Simulation summary

Q: What does r2SCAN+rVV10 give for the ligand transfer O* + BF3 → O-BF2* + F*, which hands F to a top Ga atom (originally bonded to 3 O) on bare β-Ga2O3(010) (1.37 nm² cell) (remark: the surface is metastable, as it has a lower form)?
A: The Bader charge of the reacting Ga at the TS is 2.00 e, the Bader charge of the reacting O at the TS is -1.52 e, the Bader charge of the reacting B at the TS is 2.49 e and the Bader charge of the reacting F at the TS is -0.74 e.

Q: What does LAK on r2SCAN geometries give for a Ga atom (with a share of the trapped electrons; neighbours O at 1.88, 1.91 and 1.98 Å; nearest metal In at 2.63 Å; 1.59 Å from the defect) at an O vacancy holding one H (charge -1; as H on metal; the missing O was bonded to 2 In, 1 Ga and 1 Zn; nearest metals Ga at 1.6 Å, In at 2.1 Å, In at 2.2 Å, Zn at 2.9 Å and Zn at 3.0 Å) in amorphous In-Ga-Zn oxide (In:Ga:Zn = 3:2:1) (remark: such values missed their lab check; a learned potential made the glass; it may ionize in a larger cell; metals trap two of the electrons, and in HSE06 such forms are almost never as stable as charge +1)?
A: The ⁷¹Ga C_Q is 20.3 MHz and the EFG asymmetry parameter η is 0.84.

Q: What does HSE06 on r2SCAN geometries give for a Ga atom (bonded to 4 O; 3.21 Å from the defect) at an O vacancy holding two H (charge +2; as one H on metal and a hydroxyl; the missing O was bonded to 1 In, 1 Ga and 1 Zn; nearest metals Ga at 2.0 Å, In at 2.2 Å, Zn at 2.2 Å, Ga at 3.2 Å and Ga at 3.8 Å) in non-crystalline In–Ga–Zn oxide with [In]:[Ga]:[Zn] = 1:4:1 (remark: such values missed their lab check; a learned potential made the glass)?
A: The ⁷¹Ga C_Q is 19.8 MHz.

Q: What does rev-vdW-DF2//r2SCAN+rVV10 give for the reaction Mg* + 2 F* + Al(CH3)3(g) → Mg vacancy + MgF(CH3)(g) + AlF(CH3)2(g) at a top Mg atom (originally bonded to 3 O and 3 F) on fluorinated MgO(111), with 13.1 F per nm² (A = 1.22 nm² per surface cell) (remark: r2SCAN+rVV10 missed its lab check on which materials etch)?
A: The overall reaction energy per removed atom is 6.15 eV.

Q: What does ωB97M-V/SMD//B3LYP-D4 give for aqueous-phase Si–N bond breaking by H3PO4 in silicon nitride modeled by the Si(NH2)3-NH2 cluster (no added explicit waters, c(etchant) = 1 mol dm⁻³, via an associative pathway) (remark: this method missed its lab check; the change with temperature is unreliable; ωB97M-V's Si-N barriers are far below those from measured etch rates)?
A: The Gibbs energy of activation at 80 °C taken as the largest increase from the reactants or any preceding minimum is 31.1 kJ/mol, the log10 of the per-bond transition state theory rate in s⁻¹ at 80 °C in 1 M etchant is 8.3, the Gibbs energy of activation at 160 °C taken as the largest increase from the reactants or any preceding minimum is 28.0 kJ/mol and the log10 of the per-bond transition state theory rate in s⁻¹ at 160 °C in 1 M etchant is 9.6.

Q: What does r2SCAN molecular dynamics give for the recoil ejection of Cl from the surface of HCl-modified (2.8 nm⁻²) reconstructed a-SiO2 surface with OH (kick along the outward normal to the Cl atom, which has no covalent bonds to the surface and lies 0.25 Å below the highest atom, 1.45 nm² cell at 0 K, one trajectory after a recoil of 1.915 eV) (remark: may be off, as the trajectory didn't conserve energy well; a learned potential made the glass)?
A: The HCl desorption angle, measured from the normal as it comes clear is 53 degrees, the tangential translational energy of the HCl fragment as it breaks free of the surface is 0.20 eV, the internal (rotational + vibrational) kinetic energy of the ejected HCl as it comes clear is 0.02 eV, the instantaneous kinetic energy of the substrate atoms as the HCl breaks clear is 0.34 eV and the max. displacement in the slab as the HCl group gets clear is 2.31 Å.

Q: What does r2SCAN+rVV10 give for the etch step (*N)SiF3 + FNO(g) → *N(NO) + SiF4(g) (FNO breaking the last Si-N back bond; once the site has reacted with 2 HF) on β-Si3N4(0001) (NH2: 6.0 nm⁻², NH: 6.0 nm⁻²) (1.50 nm² slab model)?
A: The change in outward dipole moment per cell after the reaction step and removal of any gaseous product, relative to the surface before the step is 0.00 e Å.

Q: What does RPBE//rev-vdW-DF2 give for MoI4 on Mo3Si(110) with Si termination and an I precoverage of 5.9 per nm² (lateral cell area: 1.35 nm²) (remark: the same calculation in rev-vdW-DF2 missed its lab check on clean surfaces)?
A: The adsorption energy ΔE_ads (exothermic negative) is 0.27 eV.

Q: What does r2SCAN on HSE06 geometries give for the Si–H complex (Si(B)–H(i)) in h-BN (space group P63/mmc) (at the measured lattice, charge +1, spin 1/2, about Cs symmetry, nucleus: N with 3 B at 1.45 to 1.46 Å, 2.84 Å from the atom with the most spin) (remark: this charge is never the stable one; in a test radical the isotropic part was over 25% off the all-electron value)?
A: The ¹⁴N Fermi contact hyperfine constant is 20.7 MHz and the dipolar hyperfine coupling T of ¹⁴N (A∥ = A_iso + 2T) is 5.26 MHz.

Task: estimate the rev-vdW-DF2 result for cyclo[C(CH2CH3)CH2CH2CH2CH2] adsorbed on Al/Ru-terminated RuAl(110) (remark: some starts fell apart, so it may be short-lived).
Answer: nearest-neighbour H_ads–Ru_surf distance 1.77 Å, nearest-neighbour C_ads–Ru_surf distance 2.24 Å, longest carbon-carbon bond length in the adsorbate 1.55 Å and length of the longest C-H bond within the adsorbed species 1.26 Å

Task: estimate the binary-encounter-Bethe (BEB) theory on G0W0 levels//ωB97X-D3(BJ) result for gaseous FeCp2 (name: bis(cyclopentadienyl)iron) (remark: not checked against measurements).
Answer: total electron-impact ionization cross section at 50 eV 27.6 Å², total electron-impact ionization cross section at 70 eV 29.1 Å², total electron-impact ionization cross section at 100 eV 28.5 Å², total electron-impact ionization cross section at 200 eV 23.1 Å², total electron-impact ionization cross section at 500 eV 13.9 Å² and total electron-impact ionization cross section at 1000 eV 8.56 Å²

Q: What does transition-state theory on RPBE//r2SCAN+rVV10 give for the reaction H(g) + SiH2Cl* → SiH2* + HCl(g) (abstraction by a radical) at a surface Si atom on otherwise H-passivated 3C-SiC(001)-2×1 (neighbouring Si atom carrying H, lateral cell area 1.52 nm²) (remark: r2SCAN+rVV10 missed its lab check on barriers)?
A: The log10 of the number of barrier crossings per second per free site from the gas at 1 Torr, 1100 °C is 4.2, the log10 of the number of barrier crossings per second per free site from the gas at 1 Torr, 1350 °C is 4.5 and the log10 of the number of barrier crossings per second per free site from the gas at 1 Torr, 1600 °C is 4.7.